Computed values

Crystal, Space group, Case, Functional, N(E) within ~0.4 eV of E_F [states/eV per atom]
Hf₂Zr₃N₅, "C2/m, monoclinic", "carbon incorporated on the nitrogen sublattice (C_N) (site 1 of 3), 6.67% C", PBE, 0.320
B1 HfC, -, -, rev-vdW-DF2, 0.139
Si₂CGe, "Cm, monoclinic", "neutral silicon antisite on the carbon site (Si_C), under +2% of biaxial strain in the (10-10) plane (on the ordered crystal's own axes), 32-atom cell", optB88-vdW, 0.185
ZrTiC₂, "R-3m, rhombohedral", "neutral oxygen interstitial defect (Oᵢ), 28-atom cell", LDA, 0.188
Ti2ZnSn, Pmmm, -, r²SCAN, 0.679
Ta₃Nb₃CP₅, "R32, rhombohedral", -, LDA, 0.517
GaBPAs, R3m, "neutral B-on-P antisite, 28-atom cell", PBEsol, 0.148
CaHfAs₂, "R-3m, rhombohedral", "neutral vacancy on the calcium sublattice (V_Ca), under -0.5% of biaxial strain in the (0001) plane ({111} on the underlying cubic axes), 28-atom cell", PBE, 0.234